First-principles data

With r2SCAN meta-GGA, we obtain for Ba3BP3O12 (Ibca) a B_0 of 66 GPa.
With r2SCAN meta-GGA, we obtain for YPdGa3 (I-4m2, tetragonal) a B_0 of 103 GPa.
With r²SCAN+U+rVV10, we obtain for C2H14F2Fe2N2O10S2 (P-1, triclinic) a B_0 of 40 GPa.
Calculations on AgBiIn4Se8 (R3m, rhombohedral) with r²SCAN+rVV10 yield a B_0 of 59 GPa.
With r2SCAN meta-GGA, we obtain for CoGa2Se4 (I-4, tetragonal) a B_0 of 44 GPa.
With r2SCAN meta-GGA, we obtain for inverse Heusler Fe2CoGe a B_0 of 179 GPa.
With r2SCAN meta-GGA, we obtain for Mg3AlB8 (P6/mmm, hexagonal) a B_0 of 165 GPa.
Calculations on Sr2MnTe2F2 (P-4m2, tetragonal) with r2SCAN meta-GGA yield a B_0 of 48 GPa.
With r²SCAN+rVV10, we obtain for LaCoSn2Bi (P4/mmm, tetragonal) a B_0 of 74 GPa.
Calculations on Pt3GeBi2 (Cmcm, orthorhombic) with r2SCAN meta-GGA yield a B_0 of 125 GPa.
With r²SCAN+rVV10, we obtain for YSbTe (Pnma, orthorhombic) a B_0 of 65 GPa.
Calculations on Mg4Cu3 (I4/mmm) with r2SCAN meta-GGA yield a B_0 of 62 GPa.
Calculations on Tl2SrO4 (Pnma, orthorhombic) with r2SCAN meta-GGA yield a B_0 of 117 GPa.
With r2SCAN meta-GGA, we obtain for Zr5Si3N (P63/mcm) a B_0 of 158 GPa.
Calculations on Sr2NiPdIn4 (Amm2) with r2SCAN meta-GGA yield a B_0 of 52 GPa.
Calculations on Mn2(PO4)F (manganese(II) phosphate fluoride) (C2/c, monoclinic) with r²SCAN+U yield a B_0 of 111 GPa.